DFT results

formula & system & functional & remark & bulk modulus K (VRH) [GPa] & isotropic aggregate shear modulus, (GV + GR)/2 [GPa] \\
\hline
t-phase Hf0.5Zr0.5O2 (space group P42/nmc) with 9.38 cation% Al and 9.38 cation% P & stress-free, one quasi-random Hf13Zr13Al3P3O64 cell & r2SCAN+rVV10 & not checked against measurements; the tetragonal cell is distorted, and is tetragonal only on average & 207 & 66 \\
polar orthorhombic (Pca21) Hf0.5Zr0.5O2 with Lu on 6.25% of the cation sites and Ta on 6.25% of the cation sites & stress-free, one quasi-random Hf14Zr14Lu2Ta2O64 cell & PBEsol & not checked against measurements & 211 & 107 \\